Computed values

formula, symmetry, case, functional, remark, result
SiC, F-43m, "Ge on Si's site at the C core of the 90° Shockley partial, Burgers vector 1/6⟨112⟩, line along ⟨110⟩, glide plane (111), core structure: glide set, with the double-period reconstruction, one defect per 12.3 Å of line", r2SCAN meta-GGA, -, "shortest interatomic distance to Ge at the core in charge state 0 1.96 angstrom; q_Löwdin(Ge) at the dislocation core, defect charge q = 0 0.87 e; core-centre distance of the minimum-energy site, charge 0 3.6 angstrom; ΔV/V (Voronoi) of its most favorable site in the clean core (q = 0) 6.6 %"
La on Si's site with added H near the interface of nitrided SiO2 on the polar faces of 4H-SiC, -, "interface 1 of nitrided SiO2 on Si-face 4H-SiC (0001), 2.9 Å into the 4H-SiC", r2SCAN meta-GGA, one site in one model; not checked against measurements, "ε(+1/0) − E_VBM, 4H-SiC 0.55 eV; ε(0/-1) − E_VBM, 4H-SiC 1.88 eV"
low-cristobalite SiO2 (101) facet terminated by single silanols at 4.9/nm², -, "C atom (in a molecule with no bond to the surface; bonded to 3 H and N; one of 10 alike) of intact adsorbed Ta(NMe2)5, surface coverage 0.61 nm⁻²", r2SCAN on r2SCAN+rVV10 geometries, "at best metastable, as a reacted form is lower", atoms-in-molecules (AIM) charge on C in the ground state 0.47 e; q_Bader(C) with the core hole (hole charge included) -0.75 e; change in adsorbate Bader electron population from the ground state to the core-hole state (overestimates electron transfer) 0.04; spread of initial-state C 1s binding-energy shifts over like sites (maximum minus minimum) 0.44 eV
"m-Hf0.5Zr0.5O2 (001) slab in vacuum (P21/c, 6 cation layers)", -, "Hf and Zr in alternate planes, 2×1 cell, bare, doped with 1 Ti for Hf per 53 Å² cell, dopants in the second cation layer at the face with the lower vacuum level before doping", LDA on r2SCAN+rVV10 geometries, the same calculation in r2SCAN+rVV10 missed its lab check, ΔE_seg(Ti) referenced to the slab centre (favourable if < 0) -0.083 eV per Ti
diamond cubic Si, Fd-3m, "As on Si's site next to S on Si's site, charge +1, C3v symmetry, atom: the defect's S, with 3 Si as neighbours", RPBE at r2SCAN's lattice, -, "Einstein frequency along the stiffest axis (all other atoms fixed, 64-site supercell, single k-point) 309 cm-1"
solid Tm(C2H12B2N)3(thf) (C2H12B2N has SMILES [BH3-][N+]([BH3-])(C)C), -, "molecular crystal in the P21/c structure, primitive cell of 4 formula units", rev-vdW-DF2, "this method missed its lab check on differences between like compounds; melting and decomposition are ignored; this method overstates metal-organics' vapor pressures, on average over tenfold; this functional's sublimation energies depend on the pseudopotentials", log10 vapour pressure (Pa) at 25 °C -9.4; log10 vapour pressure (Pa) at 200 °C 0.6; log10 vapour pressure (Pa) at 250 °C 2.2; log10 vapour pressure (Pa) at 300 °C 3.6; solid–vapour equilibrium temperature at 1 Torr 519 K
interstitial B at the Σ5 symmetric tilt grain boundary (310)[001] in NiSi2 with the fluorite (CaF2) structure, -, areal solute density 1/0.92 nm⁻², GGA-PBEsol, not checked against measurements; on the faces it's nearly two separate defects; the fracture surfaces are metastable; the cut leaves faces that lie above the crystal's plain ones, "ΔW_sep per solute atom (Rice-Wang), solute at the most stable site of either fracture surface, negative for embrittlement -0.34 eV"
isolated system of one neutral hafnium atom and one neutral mercury atom, -, "collision: head-on, energy: CM frame, electronic state: lowest found", scalar-relativistic ωB97M-V, "not checked against measurements; lacks spin-orbit coupling, which matters here", apsis of the collision at 1 eV 2.348 angstrom; apsis of the collision at 3 eV 2.130 angstrom; apsis of the collision at 10 eV 1.842 angstrom; apsis of the collision at 30 eV 1.559 angstrom; apsis of the collision at 100 eV 1.258 angstrom; apsis of the collision at 300 eV 1.010 angstrom
gaseous NbCl4(OMe2), -, name: tetrachloro(dimethyl ether)niobium, ωB97M-V//ωB97X-D3(BJ), not checked against measurements, adiabatic electron affinity (EA_a) 2.33 eV
the reaction CHCCHCHCHCC* + O* → CCCHCHCHCC* + OH* on Rh(100), -, -, optB88-vdW//rev-vdW-DF2, the same calculation in rev-vdW-DF2 missed its lab check, activation energy E_a (reference: reactants adsorbed separately) 1.36 eV
amorphous Ga2O3, -, "Ga atom (neighbours O at 1.87, 1.93, 1.97 and 1.99 Å; H at 1.63 Å; nearest metal Ga at 3.02 Å; 1.63 Å from the defect) at interstitial H (charge -1; as H on metal; nearest metals Ga at 1.6 Å, Ga at 1.8 Å, Ga at 2.8 Å, Ga at 2.9 Å and Ga at 3.0 Å)", HSE06 ΔSCF on r2SCAN geometries, "not checked against measurements; a learned potential made the glass; usually not the lowest form at this charge; without the cell's charged background, about 0.2 eV higher per unit of positive charge", Ga 2p core-level binding energy shift relative to the Ga average in the defect-free film -0.46 eV
Si-Ge bond-breaking step in wet etching of SiGe (modeled by the SiF3-Ge(GeH3)3 cluster) by liquid water, -, "in neat water with 3 additional explicit waters, associative route", LC-ωPBE-D3(BJ)/SMD//B3LYP-D4, this method missed its lab check; the change with temperature is unreliable; ωB97M-V's barriers for Ge and SiGe are far above those from measured etch rates, log10(k_Eyring/s⁻¹) per bond at 80 °C in pure water -2.9; log10(k_Eyring/s⁻¹) per bond at 160 °C in pure water -1.6